We ran Boltzmann equation in r2SCAN+U on Na₂PbNiO₄ (C2/c, #15) (temperature: 300) (remark: without scattering by spins) and found that its κ_l,avg at room temperature from r²SCAN+U is 3.81 W/(m K), its smallest principal value of the lattice thermal conductivity tensor at room temperature from the Boltzmann transport equation with r²SCAN+U is 3.65 W/(m K) and its ratio of κ_ph along the most conductive direction to that along the least conductive (300 K, Boltzmann equation, r²SCAN+U) is 1.12.

We ran DFT-PBEsol on tetragonal pentamolybdenum trisilicide and found that its formation energy per atom is -0.3 eV atom⁻¹. In experiments on it, the formation enthalpy is -310.2 kJ/mol, or -0.4019 eV/atom (tetragonal).